Calculated properties

HSE12s+SOC gives Li$_{2}$GaBS$_{4}$ (space group #82) a computed minimum direct band gap of 4.034 eV.
r2SCANh predicts that Ca$_{2}$SeTe (space group #123) has a computed minimum direct band gap of 2.716 eV.
r2SCAN gives wurtzite MgTe (space group P63mc) (-3% uniaxial strain along [11-20]) a computed minimum direct band gap of 3.054 eV. Experiment gives unstrained MgTe (β, wurtzite, P63mc) a band gap of 3.49 eV (direct).
HSE06 gives InAl$_{3}$As$_{3}$Sb (space group #156) a computed minimum direct band gap of 1.081 eV.
vdW-DF-cx predicts that CdYAsSe (space group #160) has a computed minimum direct band gap of 1.425 eV.
MN12-SX gives Si$_{4}$C$_{3}$Ge (space group #121) (+1% uniaxial strain along [110]) a computed minimum direct band gap of 0.970 eV.
RS-DDH gives Mg2GeZnO4 (space group Pmm2) a computed minimum direct band gap of 3.892 eV.
HSE06 gives MgHg$_{3}$S$_{3}$Te (space group #31) a computed minimum direct band gap of 1.155 eV.